Computed values

TiTaSi2 (P-6m2), (11-20) surface, 7.3 Å film | GGA-PBEsol | mean nearest-neighbor separation 2.584 Å | distance between the top and bottom atomic planes of the slab 5.626 Å | closest atom–atom distance 2.547 Å
Pb2SSe (Pmn21), (100) facet, slab thickness = 6.4 Å | GGA-PBEsol | mean nearest-neighbor separation 2.688 Å | distance between the top and bottom atomic planes of the slab 4.171 Å | closest atom–atom distance 2.513 Å
BiSbS3 (R3m), atomically thin sheet, 1L nanosheet | PBE+D3(BJ) | mean nearest-neighbor separation 2.734 Å | thickness excluding van der Waals radii 6.581 Å | cell parameter a 3.931 Å
In2Al5 (C2/m), (100) facet, slab thickness = 4.5 Å | DFT-LDA | mean nearest-neighbor separation 2.791 Å | distance between the top and bottom atomic planes of the slab 2.861 Å | closest atom–atom distance 2.710 Å
InBi (indium monobismuthide) (P4/nmm), (100) facet, slab thickness = 12.2 Å | GGA-PBEsol | mean nearest-neighbor separation 3.118 Å | distance between the top and bottom atomic planes of the slab 9.710 Å | closest atom–atom distance 3.082 Å
Ni3Ga2Sb2 (C2/m), (001) facet, slab thickness = 10.3 Å | GGA-PBE | mean nearest-neighbor separation 2.429 Å | distance between the top and bottom atomic planes of the slab 7.685 Å | closest atom–atom distance 2.362 Å
MgZn3S2Se2 (P3m1), (11-20) surface, 5.9 Å film | GGA-PBEsol | mean nearest-neighbor separation 2.339 Å | distance between the top and bottom atomic planes of the slab 4.576 Å | closest atom–atom distance 2.242 Å
alpha-titanium(II) oxide (C2/m), (100) facet, slab thickness = 14.1 Å | GGA-PBEsol | mean nearest-neighbor separation 1.970 Å | distance between the top and bottom atomic planes of the slab 12.91 Å | closest atom–atom distance 1.812 Å
MgSnIBr5, atomically thin sheet | GGA-PBE | mean nearest-neighbor separation 2.695 Å | thickness excluding van der Waals radii 3.314 Å | cell parameter a 6.841 Å | b lattice parameter 6.929 Å | average distance between Br and its 2 nearest neighbours 2.685 Å | average distance between I and its 2 nearest neighbours 2.903 Å
Cu3Zn (R-3m), (11-20) surface, 6.4 Å film | DFT-LDA | mean nearest-neighbor separation 2.430 Å | distance between the top and bottom atomic planes of the slab 5.337 Å | closest atom–atom distance 2.374 Å
PdNiSi2 (P21/m), (010) facet, slab thickness = 6.8 Å | GGA-PBEsol | mean nearest-neighbor separation 2.276 Å | distance between the top and bottom atomic planes of the slab 5.002 Å | closest atom–atom distance 2.206 Å
Ag3Sn (Pmmn), (100) facet, slab thickness = 4.8 Å | GGA-PBEsol | mean nearest-neighbor separation 2.915 Å | distance between the top and bottom atomic planes of the slab 2.539 Å | closest atom–atom distance 2.910 Å
WAlN2 (P3m1), (11-20) facet, slab thickness = 9.0 Å | GGA-PBE | mean nearest-neighbor separation 1.890 Å | distance between the top and bottom atomic planes of the slab 7.736 Å | closest atom–atom distance 1.825 Å
chalcopyrite silver aluminum diselenide, (110) facet, slab thickness = 10.4 Å | GGA-PBEsol | mean nearest-neighbor separation 2.418 Å | distance between the top and bottom atomic planes of the slab 9.487 Å | closest atom–atom distance 2.304 Å
VNbO4 (I41md), (110) facet, slab thickness = 4.7 Å | GGA-PBEsol | mean nearest-neighbor separation 1.852 Å | distance between the top and bottom atomic planes of the slab 4.449 Å | closest atom–atom distance 1.835 Å
ZrSiSe (zirconium silicon selenide) (P4/nmm), (100) facet, slab thickness = 12.6 Å | GGA-PBEsol | mean nearest-neighbor separation 2.643 Å | distance between the top and bottom atomic planes of the slab 11.13 Å | closest atom–atom distance 2.474 Å